NaZnHP2O7 (P-1) by r²SCAN => electron mass (at 24° from [11−1]) 0.46 m_e, electron mass (at 25° from [1−11]) 0.48 m_e, electron mass (at 14° from [1−1−1]) 0.54 m_e
Ca3PtAl3Sn2 (P-62m) by r²SCAN => permittivity at 633 nm (ε1) 4.5, permittivity at 633 nm (ε2) 25
Cu4RbS3 (P4/mmm, tetragonal) by r²SCAN => quadrupole coupling size (Cu) 22.3 MHz, highest NQR line (Cu) 11.2 MHz
BaPdSi (P213) by r²SCAN => nearest neighbours (Pd–Si) 2.40 Å, nearest neighbours (Ba–Pd) 3.11 Å